## cubic Mg₂₃Y₆Zn (Fm-3m, no. 225)
r²SCAN results
electronic density of states at the Fermi level N(EF): 0.62 per eV per atom

## PdPtCu4 (Cmcm)
r²SCAN results
PDOS(EF) of palladium 4d orbitals per eV per atom of Pd: 0.24
PDOS(EF) of platinum 5d orbitals per eV per atom of Pt: 0.30
PDOS(EF) of copper 3d orbitals per eV per atom of Cu: 0.13

## orthorhombic GePd₆Pt (Cmmm, no. 65)
r²SCAN results
imaginary part of the interband dielectric function at 0.5 eV: 133
imaginary part of the interband dielectric function at 0.75 eV: 77
imaginary part of the interband dielectric function at 1 eV: 51
imaginary part of the interband dielectric function at 1.25 eV: 35
imaginary part of the interband dielectric function at 1.5 eV: 26
imaginary part of the interband dielectric function at 2 eV: 20

## monoclinic In₂La₂Zn₃ (C2/m, no. 12)
r²SCAN results
imaginary part of the interband dielectric function at 0.5 eV: 58
imaginary part of the interband dielectric function at 0.75 eV: 37
imaginary part of the interband dielectric function at 1 eV: 29
imaginary part of the interband dielectric function at 1.25 eV: 30
imaginary part of the interband dielectric function at 1.5 eV: 25
imaginary part of the interband dielectric function at 2 eV: 24

## KAuI2Br (I4/mmm)
r2SCAN+rVV10 results
V/N: 36.7 A^3/atom

## BaPdAuGa2 (P4/nmm)
r²SCAN results
imaginary part of the interband dielectric function at 3 eV: 6.3
imaginary part of the interband dielectric function at 5 eV: 6.8

## triclinic FeNaO₈P₂ (P-1, no. 2)
r2SCAN+U results
avg. Bader vol. (Na): 8.5 Å^3
avg. Bader vol. (Fe): 7.4 Å^3
avg. Bader vol. (P): 2.9 Å^3
avg. Bader vol. (O): 15.3 Å^3

## monoclinic InLa₃Ni (C2/m, no. 12)
r²SCAN results
unscreened Drude ħω_p: 2.24 eV
minimum principal-axis bare plasma energy ħω_p,min: 2.10 eV
lowest volume plasmon energy Ep: 11.24 eV
localized surface plasmon resonance quality factor −ε1/ε2 at 633 nm: 0.15
percentage of solar radiation absorbed by an opaque slab: 40 %
visible transmittance T_vis at a film thickness of 10 nm: 23 %